## TaTi in Pm-3m
PBE results
volume: 17.5 Å³/atom

## L12 PdPt3
WC results
volume: 15.0 Å³/atom

## Sr2SnBiP2 in P4mm, No. 99
revPBE results
volume: 30.9 Å³/atom

## ordered Al0.75In0.25N in P-43m, No. 215
MACE-MPA-0 (machine-learned potential) results
volume: 11.8 Å³/atom